DFT results

## hexagonal Ta3NbS6 [P6322, No. 182]
DFT-r2SCAN results
average QTAIM atomic volume of Ta: 13.3 Å³
average QTAIM atomic volume of Nb: 14.5 Å³
average QTAIM atomic volume of S: 21.6 Å³

## monoclinic Ca2Pd2Zn3 [C2/m, No. 12]
DFT-r2SCAN results
average QTAIM atomic volume of Ca: 14.5 Å³
average QTAIM atomic volume of Pd: 24.9 Å³
average QTAIM atomic volume of Zn: 19.4 Å³

## rhombohedral Na4Y3ScS8 [R-3m, No. 166]
DFT-r2SCAN results
average QTAIM atomic volume of Na: 9.3 Å³
average QTAIM atomic volume of Y: 14.2 Å³
average QTAIM atomic volume of Sc: 10.5 Å³
average QTAIM atomic volume of S: 32.8 Å³

## RbLuHgTe3 [Cmcm]
r²SCAN+rVV10 results
average QTAIM atomic volume of Rb: 29.0 Å³
average QTAIM atomic volume of Lu: 16.1 Å³
average QTAIM atomic volume of Hg: 26.0 Å³
average QTAIM atomic volume of Te: 44.5 Å³

## BaIr2Si2 [P21/c]
DFT-r2SCAN results
average QTAIM atomic volume of Ba: 25.1 Å³
average QTAIM atomic volume of Ir: 26.4 Å³
average QTAIM atomic volume of Si: 12.4 Å³

## CeNiGa2 [Cmmm]
DFT-r2SCAN results
average QTAIM atomic volume of Ce: 21.4 Å³
average QTAIM atomic volume of Ni: 15.6 Å³
average QTAIM atomic volume of Ga: 19.4 Å³

## monoclinic Y3Au7Si4 [C2/m, No. 12]
DFT-r2SCAN results
average QTAIM atomic volume of Y: 15.0 Å³
average QTAIM atomic volume of Au: 22.0 Å³
average QTAIM atomic volume of Si: 15.6 Å³

## triclinic C14H15ClN2OPd [P-1, No. 2]
r²SCAN+rVV10 results
average QTAIM atomic volume of N: 11.9 Å³
average QTAIM atomic volume of H: 6.4 Å³
average QTAIM atomic volume of Pd: 22.1 Å³
average QTAIM atomic volume of C: 10.4 Å³
average QTAIM atomic volume of O: 15.1 Å³
average QTAIM atomic volume of Cl: 33.9 Å³

## tetragonal YPt5Al2 [I4/mmm, No. 139]
DFT-r2SCAN results
average QTAIM atomic volume of Y: 12.6 Å³
average QTAIM atomic volume of Pt: 21.0 Å³
average QTAIM atomic volume of Al: 4.4 Å³

## orthorhombic ScPt2Si [Cmcm, No. 63]
DFT-r2SCAN results
average QTAIM atomic volume of Sc: 10.2 Å³
average QTAIM atomic volume of Pt: 21.4 Å³
average QTAIM atomic volume of Si: 10.5 Å³

## Mg5Au3In [P63/mcm]
DFT-r2SCAN results
average QTAIM atomic volume of Mg: 6.4 Å³
average QTAIM atomic volume of Au: 38.6 Å³
average QTAIM atomic volume of In: 23.0 Å³

## trigonal Sc3Pd4In2 [P-3m1, No. 164]
DFT-r2SCAN results
average QTAIM atomic volume of Sc: 11.3 Å³
average QTAIM atomic volume of Pd: 22.0 Å³
average QTAIM atomic volume of In: 20.0 Å³

## Ag5Zn2Al [Pbam]
DFT-r2SCAN results
average QTAIM atomic volume of Ag: 18.3 Å³
average QTAIM atomic volume of Zn: 13.6 Å³
average QTAIM atomic volume of Al: 10.6 Å³

## orthorhombic Be2MnBr6 [Ibam, No. 72]
r²SCAN+U+rVV10 results
average QTAIM atomic volume of Be: 2.2 Å³
average QTAIM atomic volume of Mn: 14.5 Å³
average QTAIM atomic volume of Br: 38.1 Å³

## Ta4MoFe3 [Pmmm]
DFT-r2SCAN results
average QTAIM atomic volume of Ta: 14.9 Å³
average QTAIM atomic volume of Mo: 17.0 Å³
average QTAIM atomic volume of Fe: 14.2 Å³

## elpasolite Cs2LiUCl6
r²SCAN+U results
average QTAIM atomic volume of Cs: 38.9 Å³
average QTAIM atomic volume of Li: 3.8 Å³
average QTAIM atomic volume of U: 21.2 Å³
average QTAIM atomic volume of Cl: 33.8 Å³